Calculated properties

| formula | system | functional | remark | Mg 2p3/2 binding energy (referenced to the vacuum level of the adsorbate-free surface, calibrated to one measured line) [eV] |
|---|---|---|---|---|
| pristine MgO (100) facet | surface Mg atom (bonded to 5 O, and to O of the adsorbate; 0.1 Å above the adsorbate-free surface's top heavy atom; one of 2 alike) beside intact adsorbed acetylacetone (enol), coverage 0.71 × 10¹⁴ cm⁻² | HSE06 ΔSCF on r2SCAN+rVV10 geometries | its calibration, in a metal, may not carry over; at best metastable, as a reacted form is lower | 53.78 |